Computed values

clean (0001) surface of cobalt, surface Co atom (bonded to 9 Co, and to C and O of the adsorbate; level with the adsorbate-free surface's top heavy atom; one of 3 alike) beside intact adsorbed Mo(CO)6, 1.19 nm⁻² coverage | r2SCAN ΔSCF on r2SCAN+rVV10 geometries (remark: its lab check passed, but had no case like this; at best metastable, as a reacted form is lower; about the mean of a spin-split line) | core-level Co 2p3/2 binding-energy shift (relative to the substrate's own line) -0.04 eV | initial-state part of the Co 2p3/2 shift (relative to the substrate's own line) -0.12 eV | final-state (screening) part of the Co 2p3/2 shift (relative to the substrate's own line) 0.08 eV